DFT results

Co₃Ni₅Al₄ [P3m1, no. 156] by SevenNet-l3i5 (machine-learned potential) => formation energy per atom -0.43 eV atom⁻¹
TaMnC [P-62m, no. 189] by TM => formation energy per atom -0.35 eV atom⁻¹
PtNi₄Al₅ [P4/m, no. 83] by r2SCAN => formation energy per atom -0.75 eV atom⁻¹
Hf₃Cu₄SiGe [P-6, no. 174] by AM05 (remark: doubtful: it includes the strain energy of another functional's geometry) => formation energy per atom -0.53 eV atom⁻¹
CaAgO2 [P4/mmm] by r2SCAN => formation energy per atom -1.73 eV atom⁻¹
La4TiZrO10 [Amm2] by r2SCAN => formation energy per atom -3.64 eV atom⁻¹
Y₂Cu₂In [P4/mbm, no. 127] by PET-OMat-S (machine-learned potential) => formation energy per atom -0.41 eV atom⁻¹
HfNbCGe [P-3m1, no. 164] by PBEsol => formation energy per atom -0.77 eV atom⁻¹
chloroaniline [P2₁/m, no. 11] by HSE06+D3(BJ) (remark: doubtful: it includes the strain energy of another functional's geometry) => formation energy per atom -0.09 eV atom⁻¹
zinc tin nitride [R3m, no. 160] by PET-MAD-S 1.6 (machine-learned potential) => formation energy per atom -0.02 eV atom⁻¹
Ca4ZnPb2 [R-3m] by PET-MAD-S 1.6 (machine-learned potential) => formation energy per atom -0.58 eV atom⁻¹
Fr3Na2AgSbP [R3m] by PET-MAD-S 1.6 (machine-learned potential) => formation energy per atom -0.32 eV atom⁻¹
Ca3LaPd4 [P4/mmm] by MACE-MPA-0 (machine-learned potential) => formation energy per atom -0.72 eV atom⁻¹
YbAu2 [P6/mmm] by PET-OMat-S (machine-learned potential) => formation energy per atom -0.78 eV atom⁻¹
CsRbNiI₅ [Imm2, no. 44] by HSE06 => formation energy per atom -1.06 eV atom⁻¹
Ag₃TeF₈ [C222, no. 21] by PBEsol => formation energy per atom -1.38 eV atom⁻¹
Sb₃Al₂P₃As₂ [R3m, no. 160] by LDA (remark: doubtful: it includes the strain energy of another functional's geometry) => formation energy per atom 0.05 eV atom⁻¹
CaAu₂SiS₄ [I222, no. 23] by PET-MAD-S 1.6 (machine-learned potential) => formation energy per atom -0.91 eV atom⁻¹
K₂PbBr₄ [C2/m, no. 12] by RPA@r2SCAN => formation energy per atom -1.65 eV atom⁻¹
Zr₃Ni₄Ge₂Si₂ [Immm, no. 71] by HSE06 => formation energy per atom -0.90 eV atom⁻¹
CsSbH [C2/m] by PBEsol => formation energy per atom -0.24 eV atom⁻¹
Sn2SiSe3S [Cc] by r2SCAN => formation energy per atom -0.46 eV atom⁻¹
In₃Te₂ [R-3m, no. 166] by LDA (remark: doubtful: it includes the strain energy of another functional's geometry) => formation energy per atom -0.25 eV atom⁻¹
TaCu₃Al₂ [P6₃/mmc, no. 194] by PBEsol => formation energy per atom -0.16 eV atom⁻¹